Computed values

a-SiO2 in the dried state (surface concentration of free OH: 1.4/nm²) with Si sites that are strained and exposed, reaction AsH3 → AsH2* + H* (with the H going to the surface's O, opening one of the surface's Si-O bonds), 1.45 nm² cell / r2SCAN+rVV10 (remark: not checked against measurements; one patch of a glass that a learned potential made; the slab has a lower form) / E(adsorbed products) − E(separated reactants) -1.25 eV
elementary step SiH3OCH3* + * → CH3O* + SiH3* on Si-terminated NbSi2(10-12) / optB88-vdW//rev-vdW-DF2 (remark: not checked against measurements) / reaction energy with each species adsorbed separately -0.63 eV
reaction SiClOCH(CH2N(CH3)2)(CH3)* → SiOCH(CH2N(CH3)2)(CH3)* + Cl* on Ni/Si-terminated NiSi(010) (axes b < a < c) / rev-vdW-DF2 (remark: not checked against measurements) / reaction energy with each species adsorbed separately -0.17 eV
hydroxylated (110) face of rutile SnO2 with 4.7 terminal OH and 4.7 bridging OH per nm², reaction O-H* + InEt3 → O-InEt2* + C2H6 (first ligand exchange), 1.29 nm² cell / RPBE//r2SCAN+rVV10 (remark: not checked against measurements; sensitive to the slab's thickness) / reaction energy ΔE, separated reactants → separated products, at the most favorable site found -1.33 eV
bare Mo(110), reaction MoO2Cl2 → MoO2Cl2* (between the inhibitors) at a full inhibitor layer of 1-hexyne (bound by BuCCH → C6H9* + ½ H2; 5.9 per nm²), less one molecule per cell,, 1.54 nm² cell / optB88-vdW//r2SCAN+rVV10 (remark: not checked against measurements) / E(adsorbed products) − E(separated reactants) -2.47 eV
the reaction Rh(CH2CHCH2)(CO)* → Rh(CO)* + CH2CHCH2* on Rh(211) / RPBE//rev-vdW-DF2 (remark: this method puts whole depositions too far uphill) / reaction energy with each species adsorbed separately -0.29 eV
reaction AlH3(N(CH3)3)* → AlH2(N(CH3)3)* + H* on Al-terminated γ-TiAl(110) / r2SCAN+rVV10//rev-vdW-DF2 (remark: this method puts whole depositions too far uphill; the slab's lower magnetic state isn't used) / reaction energy with each species adsorbed separately -0.30 eV
cyclo[CCCH2CH2CCCH2CH](ads) → CCH2CH2CCCH2CHC(ads) on Ru(0001) / r2SCAN+rVV10//rev-vdW-DF2 (remark: not checked against measurements) / reaction energy with each species adsorbed separately -1.05 eV
CCHCHC* + O* → CCHCC* + OH* on W(110) / r2SCAN+rVV10//rev-vdW-DF2 (remark: not checked against measurements) / reaction energy with each species adsorbed separately 1.30 eV
the reaction SiCl3F* → SiCl3* + F* on Si-terminated CoSi2(111) / RPBE//rev-vdW-DF2 (remark: not checked against measurements) / reaction energy with each species adsorbed separately -0.16 eV
Si(100)-(2×1), with one H on each dimer atom, etch step (*Ge)(*Si)(*SiH)SiH + H(g) → (*Si)(*SiH)SiH2 + *Ge• (H• breaking the Si-Ge back bond, from the Si side; Ge in place of one of the site's Si neighbours), 1.18 nm² cell / RPBE//r2SCAN+rVV10 (remark: not checked against measurements) / energy of the product relative to the separated reactants -1.03 eV
otherwise clean 1 ML Ge/Si(001)-(2×1), reaction Si2H5* → SiH(SiH3)* + H* (decomposition of an adsorbed fragment; the group's H moves to a surface Ge atom that is two bonds from its site, and its Si atom bonds to a surface Ge atom that is two bonds from its site) at the two atoms of one dimer (Ge-Si2H5 and Ge-H), 2.36 nm² cell / rev-vdW-DF2//r2SCAN+rVV10 (remark: not checked against measurements; a state with two lone dangling bonds may have a lower, spin-polarized form) / reaction energy, E(products) − E(reactants) 0.40 eV
process Al(Me-amd)(CH3)2_ad → Al(Me-amd)(CH3)_ad + CH3_ad on the Al/Sc-terminated Al3Sc(111) slab, Me-amd: N,N'-dimethylacetamidinate / RPBE//rev-vdW-DF2 (remark: this method puts whole depositions too far uphill) / reaction energy with each species adsorbed separately -0.35 eV
the reaction Pt(CH3)2(Cp)* → Pt(CH3)2* + (Cp)* on Si-terminated PtSi(011) (axes b < a < c) / r2SCAN+rVV10//rev-vdW-DF2 (remark: this method puts whole depositions too far uphill; a pose with a barely broken bond is lower) / reaction energy with each species adsorbed separately -0.66 eV
surface reaction AlH3Cl_ads → AlH3_ads + Cl_ads on NiAl(110), Al/Ni termination / RPBE//rev-vdW-DF2 (remark: this method puts whole depositions too far uphill) / reaction energy with each species adsorbed separately 0.79 eV
amorphous HfO2 with 6.7 OH per nm², reaction O-H* + HfCp(NMe2)3 → O-Hf(C5H5)(NMe2)2* + HNMe2 (HfCp(NMe2)3 = (cyclopentadienyl)tris(dimethylamido)hafnium) at a full inhibitor layer of (dimethylamino)trimethylsilane (bound by SiMe3(NMe2) + H* → SiC3H9* + C2H7N; 2.5 per nm²), 1.19 nm² cell / rev-vdW-DF2//r2SCAN+rVV10 (remark: not checked against measurements; a surface atom is drawn up, over an unknown barrier; one patch of a glass that a learned potential made) / E(adsorbed products) − E(separated reactants) 0.53 eV
reaction BN(C(CH3)(NCH(CH3)2))(CH(CH3)2)* → iPr-amd* + B* on Co(0001), iPr-amd: N,N'-diisopropylacetamidinate / optB88-vdW//rev-vdW-DF2 (remark: not checked against measurements) / reaction energy with each species adsorbed separately 1.30 eV
NH3* + F* → NH2* + HF* on Ir(111) / rev-vdW-DF2 (remark: not checked against measurements) / reaction energy with each species adsorbed separately 0.38 eV
the reaction AlI* → Al* + I* on Al-terminated Al3Ti(110) / RPBE//rev-vdW-DF2 (remark: this method puts whole depositions too far uphill) / reaction energy with each species adsorbed separately 0.20 eV
amorphous MoO3 with an OH density of 4.1 nm⁻², as a model of native Mo oxide, reaction [C2H3O2]* + Ru(tmm)(CO)3 → [C2H3O2]Ru(tmm)(CO)2* + CO (Ru(tmm)(CO)3 = tricarbonyl(trimethylenemethane)ruthenium) at a full inhibitor layer of acetic acid (bound by AcOH + OH* → C2H3O2* + H2O; 4.1 per nm²), less one molecule per cell,, 1.46 nm² cell / r2SCAN+rVV10 (remark: not checked against measurements; a structure isn't fully relaxed; one patch of a glass that a learned potential made; the reference layer relaxed to a lower form) / E(adsorbed products) − E(separated reactants) 0.74 eV / overall energy change of reaction from isolated reactants to isolated products 0.94 eV
amorphous Si3N4 with 4.3 NH2 and 4.3 NH per 100 Å² of surface, reaction N-H* + MoO2Cl2 → N-MoO2Cl* + HCl at a full inhibitor layer of benzenethiol (bound by PhSH + NH2* → C6H5S* + NH3; 3.4 per nm²), less one molecule per cell,, 1.16 nm² cell / optB88-vdW//r2SCAN+rVV10 (remark: not checked against measurements; its edge-sharing tetrahedra may be unusually reactive; one patch of a glass that a learned potential made; other bonds change too; the slab has a lower form) / E(adsorbed products) − E(separated reactants) -0.69 eV / overall energy change of reaction from isolated reactants to isolated products 0.04 eV
*H2O → *OH + *H on t-MoSi2(112) (tetragonal phase, Si-terminated) / r2SCAN+rVV10//rev-vdW-DF2 (remark: not checked against measurements) / reaction energy with each species adsorbed separately -1.54 eV
the reaction Ru(acac)(CO)* → Ru(acac)* + CO* on Ru/Si-terminated CsCl-type RuSi(110), acac: acetylacetonate / RPBE//rev-vdW-DF2 (remark: this method puts whole depositions too far uphill) / reaction energy with each species adsorbed separately -0.34 eV
the reaction Ta(cyclo[CCHCHCHCH])* → Ta* + cyclo[CCHCHCHCH]* on Si-terminated TaSi2(10-12) / RPBE//rev-vdW-DF2 (remark: this method puts whole depositions too far uphill) / reaction energy with each species adsorbed separately 2.11 eV